Compound  Symmetry  Functional  Result
AlCaLiAs₂  P3m1, trigonal  AFQMC on cohesion (with the RPA's size correction)  auxiliary-field QMC cohesive energy E_coh 3.56 eV/atom; relative correlation contribution to the cohesive energy 41 %
Rb4MnSe3  Cc  DFT-r2SCAN  volume 43.2 Å^3/atom
VNi₂O₄F  I4₁/amd, tetragonal  r2SCAN+U  formation energy per atom -1.96 eV/atom
TiLi₂K₂S₄  I4̄2m, tetragonal  DFT-HSE06  calculated smallest direct band-gap energy E_g,dir 3.97 eV